DFT results

At the HSE06 hybrid DFT level, orthorhombic Te2SO7 (space group Pmn21) shows a calculated min. direct gap of 5.03 eV.

At the HSE06 hybrid DFT level, tetragonal Ba2ZnGe2O7 (space group P-421m) shows a calculated min. direct gap of 5.16 eV and a calculated Eg (with SOC) of 5.04 eV.

According to HSE06 hybrid DFT, Ba3(CO3)Cl4 (space group Pnma) has a calculated min. direct gap of 6.51 eV.

According to HSE06 hybrid DFT, rhombohedral potassium hexafluoroosmate(V) (KOsF6) (space group R-3) has a calculated min. direct gap of 3.81 eV.